## Li2TlAlSe4 [I-4], neutral Li vacancy (site 2 of 2), 32-atom cell
HISS results
computed widest gap near the Fermi level: 1.990 eV
computed gap between filled and empty levels: 0.000 eV
net spin moment of the cell: 1 μB
largest spin moment on one atom: 0.166 μB

## L12 TiIr3 [Pm-3m], Ag substituting for Ir, 1 in 24
MACE-MPA-0 (machine-learned potential) results
substitution energy: 1.77 eV

## SrMgZn2Si2 [P-3m1], (11-20) surface, 6.3 Å film
PBEsol results
surface energy: 0.94 J/m2

## Mn2WTa3 [P4/mmm]
r²SCAN+rVV10 results
density of states within about 0.2 eV of the Fermi level: 0.544 states/eV per atom

## Fe2SiGe7As3P5 [P1]
HSE06 results
median energy of the optical transitions: 4.491 eV

## AuPt2Ba6 [P-31m], neutral gold antisite on the platinum site (AuPt), 27-atom cell, from the pure elements
r²SCAN results
remark: doubtful
formation energy: 0.59 eV

## WSnO5 [C2], aluminum replacing tin (AlSn), 1 in 4
WC results
remark: doubtful: it includes the strain energy of another functional's geometry
substitution energy: -1.91 eV

## CuAgCaSi2 [I-4m2]
r²SCAN results
formation energy: -0.33 eV/atom